First-principles data

| Crystal | Symmetry | Method | Remark | Ti₂HgBr₄–Ti₂HgI₄ mixing energy (C2/m endmembers as reference) [meV per atom] |
|---|---|---|---|---|
| Ti₂HgI₃Br | Cm | rVV10 | doubtful: it includes the strain energy of another functional's geometry | 4.912 |